Q: What does rev-vdW-DF2//r²SCAN+rVV10 give for the reaction Ru(chd)(CO)3 → C9H7O3Ru* + H* (by C-H scission, on the surface's metal atoms; Ru(chd)(CO)3 = tricarbonyl(1,3-cyclohexadiene)ruthenium) at a full inhibitor layer of butanethiol (bound by BuSH → C4H9S* + ½ H2; 5.6 per nm²), less one molecule per cell, on clean (100) surface of TiN (1.78 nm² of surface per supercell) (remark: not checked against measurements; from a constrained structure, not a true saddle; the reference layer relaxed to a lower form)?
A: The ΔE‡ relative to the separated reactants is 2.88 eV, the activation barrier relative to the adsorbed state is 3.31 eV and the transition-state energy difference between the inhibited and uninhibited surfaces (inhibited − uninhibited, each at its best site) is 2.73 eV.

Task: estimate the DFT-r2SCAN result for La on Si's site in WSi2 (space group I4/mmm) (rich limits set by the pure elements or spontaneous vacancies, ignoring other compounds) (remark: not checked against measurements; may not be converged with the cell's size).
Answer: La impurity formation energy in the W-rich limit, referenced to bulk La 5.40 eV and La impurity formation energy in the Si-rich limit, referenced to bulk La 5.87 eV

Q: What does LAK on r²SCAN geometries give for an O atom (bonded to 2 Ga and 2 Zn; 3.54 Å from the defect) at an O vacancy (charge +2; the missing O was bonded to 2 In, 1 Ga and 1 Zn; nearest metals In at 2.3 Å, Zn at 2.4 Å, In at 2.5 Å, Ga at 2.8 Å and Zn at 3.3 Å) in amorphous InGaZnO4 (remark: such values missed their lab check; a learned potential made the glass)?
A: The C_Q (e²qQ/h) of ¹⁷O is 3.86 MHz.

Q: What does DFT-HSE06 give for an N vacancy near the Si₃N₄/polar-GaN interfaces (depth 4.0 Å in a-Si₃N₄ from interface 2 with the N face (0001̄) of GaN, site with 3 Si neighbours, EF = EV(GaN), referenced to isolated N₂ molecules) (remark: one site in one model; not converged with the cell's size; not checked against measurements)?
A: The ΔHf (q = +3) is -4.45 eV.

Q: What does RPBE ΔSCF on r²SCAN+rVV10 geometries give for a surface Rh atom (bonded to 9 Rh, and to C of the adsorbate; 0.1 Å above the adsorbate-free surface's top heavy atom; one of 6 alike) beside reacted W(CO)6 (split into C4O4W (on Rh) and 2 × CO (on Rh)) on bare Rh(111) (coverage 1.01 per nm²) (remark: its lab check passed, but had no case like this; other products may be lower)?
A: The binding energy Eb of the rhodium 3d5/2 level with respect to the Fermi energy after calibration to one experimental line is 306.87 eV and the EB(Rh 3d5/2) − EB(substrate Rh 3d5/2) is -0.35 eV.

Task: estimate the RPBE result for the metal-to-metal interface of fcc Al(111) with an interfacial O dose of 8 × 10¹⁴ at/cm² (bottom-to-top order, close-packed directions parallel, both leads aligned) (remark: the same calculation in r2SCAN missed its lab check; an idealized interface).
Answer: work of separation at the weakest cut 0.53 J/m^2

Q: What does ωB97M-V//ωB97X-D3(BJ) give for the gas-phase dissociative ionization e⁻ + TaCl4(NHMe) → TaCl3(NHMe) + Cl⁺ + 2 e⁻ (remark: not checked against measurements)?
A: The thermochemical threshold at 0 K is 16.76 eV.

Q: What does binary-encounter-Bethe (BEB) theory on Hartree-Fock orbitals with an ωB97M-V threshold give for gaseous AlCl2(OEt) (name: dichloro(ethoxo)aluminium) (remark: not checked against measurements)?
A: The total electron impact ionisation cross-section at 100 eV is 14.8 Å², the total electron impact ionisation cross-section at 200 eV is 11.7 Å², the total electron impact ionisation cross-section at 500 eV is 6.85 Å² and the total electron impact ionisation cross-section at 1000 eV is 4.14 Å².

Q: What does DFT-PBEsol give for tetragonal P42/nmc Hf₀.₅Zr₀.₅O₂ with La substituting 3.12% of the cation sites and F substituting 1.56% of the anion sites (zero external stress, random alloy modelled by one Zr₁₆Hf₁₅LaO₆₃F SQS) (remark: not checked against measurements)?
A: The shortest lattice parameter of the pseudocubic cell is 5.079 Å, the second-longest pseudocubic lattice parameter is 5.084 Å and the longest pseudocubic lattice constant is 5.193 Å.

Task: estimate the DFT-r2SCAN result for the polar Pca2₁ phase of Hf₀.₅Zr₀.₅O₂ with 6.25 cat.% Ce (in-plane lattice fixed to the polar phase's (001) plane at -2% biaxial strain, most stable orientation of this phase, one Hf₁₅Zr₁₅Ce₂O₆₄ special quasirandom structure) (remark: not checked against measurements).
Answer: calculated bandgap (counting any defect levels) 2.36 eV

Q: What does transition-state theory on RPBE//r²SCAN+rVV10 give for the etch step *WO + *O → WO2(g) (the W is an adatom, and takes O from the terrace) on O-covered W(110) (8.0 O atoms per nm² on the terrace) (periodic surface cell, 1.13 nm² in area) (remark: not checked against measurements; the products lie above the transition state)?
A: The log10 k for crossing the barrier at 25 °C (k in s⁻¹) is 6.6, the log10 k for crossing the barrier at 250 °C (k in s⁻¹) is 9.1 and the log10 k for crossing the barrier at 600 °C (k in s⁻¹) is 10.4.

Task: estimate the DFT-PBEsol result for Mg-doped Σ3 (112)[11̄0] symmetric tilt grain boundary in bcc Mo (Γ = 1/0.73 atoms/nm²) (remark: only its sign in r2SCAN was checked against measurements).
Answer: Rice-Wang change in cleavage work per impurity atom (negative when embrittling), impurity left in place on cleavage -1.53 eV

Task: estimate the LAK + Boltzmann transport with a constant mean free path result for LuGa3 (space group Pm-3m) (r2SCAN structure) (remark: the same calculation in r2SCAN missed its lab check).
Answer: apparent Hall density at T = 295 K based on the magnitude of the average RH 8.60 ×10²² cm⁻³ and 295 K Hall mobility per nm of MFP 0.787 cm²/Vs

Q: What does HSE06 (partly with r²SCAN force constants) + T-matrix and Boltzmann transport give for Hf on C's site in 4H-SiC (space group P63mc) (4H polytype, hexagonal (h) C site, neutral, Hf relaxed off the site, like an interstitial beside a vacancy, 1e20 defects/cm³) (remark: the same calculation in r2SCAN missed its lab check; from a small supercell, whose images affect the defect strongly)?
A: The mean defect scattering rate of 2 THz phonons is 7.6 ns⁻¹, the mean defect scattering rate of 3 THz phonons is 570 ns⁻¹, the mean defect scattering rate of 4 THz phonons is 300 ns⁻¹, the mean defect scattering rate of 6 THz phonons is 160 ns⁻¹, the mean defect scattering rate of 8 THz phonons is 250 ns⁻¹ and the mean defect scattering rate of 12 THz phonons is 190 ns⁻¹.

Task: estimate the DFT-PBEsol result for S-for-Ti substitution at the (131) twin interface in TiSi₂ with the C54 structure (1 solute atom per 0.73 nm², axes chosen with a < b < c) (remark: not checked against measurements; the solute relaxes over 1 Å off that site).
Answer: min E_seg vs. substitutional solute in bulk TiSi₂ (E_seg < 0: segregation favored) -0.99 eV

Q: What does r²SCAN ΔSCF on r²SCAN+rVV10 geometries give for a surface O atom (bonded to 4 La; 0.8 Å below the adsorbate-free surface's top heavy atom; one of 3 alike) beside the adsorbed product of the step HfCl4 → HfCl3* + Cl* on pristine (0001) facet of hexagonal-phase La₂O₃ (surface concentration Γ = 0.83 nm⁻²) (remark: its lab check passed, but had no case like this; the product may have lower forms; a little less sure, as it converged slowly)?
A: The O 1s XPS binding energy referred to the vacuum level of the surface before adsorption and calibrated to a single measured peak is 533.06 eV.

Task: estimate the ωB97M-V//r²SCAN+rVV10 result for the reaction aniline → aniline* (which only swaps a proton with the surface) on amorphous TiO2 with 4.1 OH per nm² (1.46 nm² cell) (remark: r2SCAN+rVV10 missed its lab check on barriers; one patch of a glass that a learned potential made; the saddle may be that of another motion; the step only swaps a proton, and leaves the molecule whole).
Answer: activation barrier relative to the adsorbed state 1.32 eV and ΔE‡ relative to the separated reactants -0.05 eV

Q: What does HSE06-D3//r²SCAN+rVV10 give for TiCl4 adsorbed on GaN(0001), with H on three in four of the top Ga atoms (molecular adsorption, coverage 0.95 nm⁻²) (remark: not checked against measurements; the slab has an unscreened polarization field; a bond of the surface opens)?
A: The adsorption energy, negative when adsorption is favourable is -2.19 eV.

Task: estimate the PBEsol + non-self-consistent spin-orbit coupling on rescaled r²SCAN geometries result for a freestanding 3.03 nm thick membrane with (111) surface orientation, made of IrAl (space group Pm3̄m) (35 atomic layers, Al-terminated on both sides, T = 300 K, transport along [12̄1]) (remark: not checked against measurements).
Answer: ballistic conductance per unit width G/W 11.6 G₀/nm, ballistic electrical conductance divided by cross-section area 0.297 ×10¹⁵ S/m², per-area ballistic conductance ratio (G/A)/(G/A)_bulk 0.958 and CRTA conductivity divided by the bulk value at identical τ 0.782

Q: What does r²SCAN+rVV10 give for a stack of two antiparallel HfSe₂ monolayers slipping from the AbC AcB to the AbC BaC stacking sequence (stacking notation starts at the bottom, capitals mark anions) (remark: not checked against measurements)?
A: The shear DW energy (FK model) is 0.666 eV/nm, the line energy of a tensile domain wall in the Frenkel-Kontorova model is 1.042 eV/nm and the tensile DW width (FK model) is 7.36 nm.

Q: What does DFT-r2SCAN give for an As_Al center in MgAl₂O₄ spinel?
A: The arsenic Bader net charge at a total defect charge of +2 is 2.89 e, the arsenic Bader net charge at a total defect charge of 0 is 1.69 e, the arsenic Bader net charge at a total defect charge of -2 is 0.46 e, the arsenic Bader net charge at a total defect charge of -3 is -0.20 e and the arsenic Bader net charge at a total defect charge of -4 is -0.85 e.

Q: What does TASK give for tungsten on the gallium site near the interface of a-Al₂O₃ on a-InGaZnO₄ (at a depth of 0.5 Å in amorphous InGaZnO₄ from interface 1) (remark: one site in one model; one charge is only metastable; the glass itself may hold the carrier; includes a wider rearrangement of the stack; the same calculation in HSE06 missed its lab check)?
A: The Fermi level above the amorphous InGaZnO₄ VBM at which charge states +3 and +2 have equal formation energy is 3.14 eV.

Task: estimate the HSE06 on r²SCAN geometries result for an In atom (bonded to 5 O; 3.39 Å from the defect) at an O vacancy holding one H (charge -1; as H on metal; the missing O was bonded to 1 In and 2 Ga; nearest metals Ga at 1.4 Å, In at 1.9 Å, Ga at 2.1 Å, In at 3.4 Å and Ga at 3.5 Å) in amorphous In-Ga-Zn-O (In:Ga:Zn = 1:4:1) (remark: such values missed their lab check, which had only other elements; a learned potential made the glass; metals trap two of the electrons, and in HSE06 such forms are almost never as stable as charge +1).
Answer: indium-115 quadrupolar coupling C_Q -223 MHz

Q: What does r²SCAN+rVV10 give for the reaction Si-N + HF → Si-F + H-N of one molecule with one Si-N bond in hydrogenated amorphous SiCN with 21 atomic percent hydrogen (simulated as Si₄₆N₃₂C₂₆H₂₈) (one site chosen for a low TS energy: bond length 1.77 Å, Si under attack bound to 1 H and 3 N, departing N bound to 3 Si at 113° and 116° from the bond) (remark: this method missed its lab check on reaction energies; the glass is a bond-switching model; this glass's gap and easiest reactions may be those of defects)?
A: The Gibbs free energy of reaction at 25 °C with each gas at 1 bar is -0.85 eV, the Gibbs free energy of reaction at 400 °C with each gas at 1 bar is -0.26 eV and the Gibbs free energy of reaction at 900 °C with each gas at 1 bar is 0.49 eV.

Task: estimate the ωB97X-D3(BJ) result for the product complex of the gas-phase ligand exchange RhCl(PF3)2 + Al(CH3)3 → Rh(CH3)(PF3)2 + Al(CH3)2Cl (singlet).
Answer: distance between the Rh and Cl atoms whose bond is broken in the reaction 3.73 Å, Rh-Cl Mayer bond order (bond broken by the reaction) 0.00, distance between the Al and C atoms whose bond is broken in the reaction 3.01 Å, Al-C Mayer bond order (bond broken by the reaction) 0.06, distance between the Rh and C atoms that become bonded in the reaction 2.10 Å and Rh-C Mayer bond order (bond formed by the reaction) 0.91

Task: estimate the ωB97M-V//r²SCAN+rVV10 result for the reaction InCl3(CO)* + 3 H* (on O) → In vacancy holding 3 H + InCl3(CO)(g) at a top In atom (originally bonded to 5 O) on clean In₂O₃(111) surface of the bixbyite phase (periodic surface cell, 1.78 nm² in area) (remark: not checked against measurements; a state may be metastable; the last uptake includes an O atom's return to its site).
Answer: desorption energy (E_des) of the etch product 2.58 eV

Q: What does PBE0-D3(BJ)//ωB97X-D3(BJ) give for dissociative ionization of gaseous CuBr by electron impact to form Cu⁺ + Br + 2 e⁻ (remark: not checked against measurements; includes a large, rough spin-orbit shift)?
A: The thermochemical threshold at 0 K is 11.19 eV.

Task: estimate the r²SCAN+rVV10 result for Ta_4 cluster on the clean m-HfO₂(1̄11) surface (lowest in energy among the heaped or upright isomers).
Answer: min. d(Ta–Ta), intracluster 2.55 Å, d_min(O_surf) 2.12 Å, total Bader charge of the cluster 0.98 e, sum of the Hirshfeld spin moments of the cluster atoms 0.2 μB and energy to detach the cluster from the support with its shape held frozen (positive if bound) 7.27 eV

Q: What does DFT-r2SCAN give for an O atom (bonded to 3 In and 1 Ga; 2.80 Å from the defect) at an O vacancy holding one H (charge +1; as H on metal; the missing O was bonded to 2 In, 1 Ga and 1 Zn; nearest metals In at 2.0 Å, In at 2.2 Å, Ga at 2.3 Å, Zn at 2.9 Å and Ga at 3.3 Å) in amorphous In-Ga-Zn-O (In:Ga:Zn = 3:1:2) (remark: not checked against measurements; a learned potential made the glass; without the cell's charged background, about 0.2 eV higher per unit of positive charge; with the core hole its sign may differ)?
A: The initial-state O 1s core-level binding energy shift relative to the O average in the defect-free film is 0.10 eV and the initial-state oxygen 1s core-electron binding energy minus that of the same atom without the defect is -0.09 eV.

Q: What does rev-vdW-DF2 with HSE06 band edges give for an As_Zn center in ZnTe (Δμi = 0 for all elements, relative to the elemental phases) (remark: not checked against measurements)?
A: The defect formation energy with EF halfway between the VBM and CBM is 2.43 eV and the thermodynamically stable charge state at EF = E_VBM + Eg/2 is 1 e.

Task: estimate the CCSD(T)//PBE0-D3(BJ) result for the gas-phase reaction Rh(acac)(cod) + H2 → RhH(cod) + Hacac (acac: acetylacetonato, cod: 1,5-cyclooctadiene) (remark: not checked against measurements).
Answer: enthalpy change of the reaction at 298 K 188.0 kJ/mol

Q: What does r²SCAN+rVV10 give for one Ti atom on free-standing monolayer 1H-WS2 with two S vacancies, one in each face and as close as they can be (where it lands, in a periodic sheet of 79 atoms)?
A: The HOMO level, with the atom-side vacuum level as zero is -5.32 eV and the LUMO energy relative to the vacuum level on the atom's side is -4.05 eV.